| Crystal | Case | Method | Remark | Log10 of the uptake rate on TiSi2(001) over that on SiO2 (150 °C) | Log10 of the uptake rate on TiSi2(001) over that on SiO2 (250 °C) | Log10 of the uptake rate on TiSi2(001) over that on SiO2 (350 °C) |
|---|---|---|---|---|---|---|
| bare (001) face of TiSi2 in the C54 structure versus a-SiO2 with an areal OH density of 4.1 nm⁻² | initial uptake of bis(2,4-dimethylpentadienyl)ruthenium with no inhibitor, precursor supplied at 10 Pa | transition-state theory on r2SCAN+rVV10 (no better than guessing on published processes) | this method missed its lab check on sticking probabilities; first steps on ideal surfaces, not a film's selectivity; one patch of a glass that a learned potential made; the slab has a lower form; this approach missed its lab check on selectivity; uptake on SiO2 is rough; uptake on TiSi2(001) may be too high | 9.6 | 7.8 | 7.3 |